Computed values

rhombohedral Mo4RuCo (#166), at p = 6 GPa
functional: PET-OMat-S (machine-learned potential)
V/N: 16 Å³ per atom

monoclinic In2GeSiO7 (#12), ordered C2/m structure with 0% unlike-atom pairs
functional: GGA-PBE
V/N: 13 Å³ per atom

monoclinic Sn3S2Se4 (#12), +0.5% isotropic strain within the (100) plane
functional: optB88-vdW
calculated energy band gap: 0.5 eV

orthorhombic SrPbHfTiO6 (#25), uniaxially strained by -1.2% along [100]
functional: GGA-PBEsol
V/N: 13 Å³ per atom